First-principles data

DFT (PBEsol) run on scandium digermanide (No. 63), compare: mixture finished: volume in PBEsol = 17.78 Å³ per atom, formation energy in PBEsol = -0.658 eV per atom
DFT (PBEsol) run on ScPd (No. 221), neutral point defect V(Sc), Sc-rich limit finished: formation energy = 2.30 eV
r2SCAN meta-GGA run on Ba3MgTaNbO9 (No. 156) finished: static dielectric constant = 32.0
r²SCAN+rVV10 run on AgHg2AlSe4 (No. 82) finished: shear modulus = 14 GPa, Young's modulus = 39 GPa
r2SCAN meta-GGA run on Mn12Ge5 (No. 87) finished: bulk modulus = 73 GPa
r²SCAN+U run on Na32Mn7GaO32 (P1) finished: computed band gap = 0.71 eV
band alignment in G0W0 (on r²SCAN's bands) run on Bi2TeO6 (131) (No. 64) (remark: about 1.6 eV more on a face of like energy; the crystal distorts in a learned potential) finished: limiting margin for splitting neutral water by G0W0 at the most stable face = -0.62 eV
r²SCAN+rVV10 run on CaGeI4 (201) (No. 12) finished: surface energy = 0.23 J/m²
HSE06 hybrid DFT run on KIn5S8 (No. 12) finished: computed least direct gap = 2.51 eV, computed band gap with spin-orbit coupling = 2.39 eV
r2SCAN meta-GGA run on KCu2S3 (No. 14), neutral point defect V(Cu), Cu-rich limit finished: formation energy = 0.65 eV
a learned potential, on slabs that it relaxed and DFT didn't run on KNaZnP2O7 (No. 14) finished: mean surface energy of the equilibrium shape, from slabs that a learned potential relaxed and DFT didn't = 0.633 J/m², share of the equilibrium shape on its main form of face, from slabs that a learned potential relaxed and DFT didn't = 37 %, flatness of the equilibrium shape, from slabs that a learned potential relaxed and DFT didn't = 1.05, elongation of the equilibrium shape, from slabs that a learned potential relaxed and DFT didn't = 1.45, sphericity of the equilibrium shape, from slabs that a learned potential relaxed and DFT didn't = 0.90
r2SCAN meta-GGA run on Y4CoCu3 (No. 6) finished: shear modulus = 25 GPa, Young's modulus = 66 GPa